Simulation summary

r2SCAN meta-GGA gives MgCuO2 (P-6m2, no. 187) a density of states at the Fermi level of 0.358 states/eV per atom, a mean Fermi velocity of 3.382 10⁵ m/s, a spin polarisation near the Fermi level of -2.01 % and a largest spin moment on one atom of 0.335 μB.
DFT (PBEsol) predicts that magnesium germanium nitride (P3m1, no. 156) (-0.8% equibiaxial strain in (0001)) has a strain normal to the (0001) plane of 0.383 %.
DFT (PBEsol) gives a free-standing 2D crystal of InGaSSe (remark: without LO-TO splitting) a top optical phonon of 300 cm-1.
DFT (PBE) predicts that YTl2GaSe4 (P2/m, no. 10) (keeping the ScTl2GaSe4 lattice) has a density of states within about 0.2 eV of the Fermi level of 0.095 states/eV per atom.
SevenNet-0 (machine-learned potential) gives MoCoNiSi6 (P3m1, no. 156) a shear modulus (Hill average) of 25.73 GPa, a Young's modulus (Hill average) of 73.55 GPa, an elastic constant C11 of 192.8 GPa, an elastic constant C12 of 155.4 GPa, an elastic constant C13 of 154.2 GPa and an elastic constant C33 of 276.5 GPa.
r2SCAN meta-GGA gives ScCu (Pm-3m) (on the lattice of YCu) a density of states within about 0.2 eV of the Fermi level of 0.740 states/eV per atom and a mean Fermi velocity of 4.965 10⁵ m/s.
DFT (PBE) gives Pd2CuAg (C2/m) a volume of 15 Å³/atom.
PET-MAD-S 1.6 (machine-learned potential) predicts that Cd7S2Se5 (Immm) (Immm order with 48% unlike pairs) has a volume of 22 Å³/atom.
r2SCAN meta-GGA predicts that HfTi3Si4 (Pm, no. 6) (+1.5% equibiaxial strain in (001)) has a volume of 16 Å³/atom.
DFT-LDA predicts that VPtTe4 (P2/m, no. 10) (+3% biaxial (100) strain at constant perpendicular cell length) has a net moment of 0.3 μB/atom.
MACE-MPA-0 (machine-learned potential) gives CuPt-ordered InGaSb2 a volume of 33 Å³/atom.
DFT-LDA predicts that CdZnSe2 (R-3m, no. 166) has a mean Fermi velocity of 4.317 10⁵ m/s.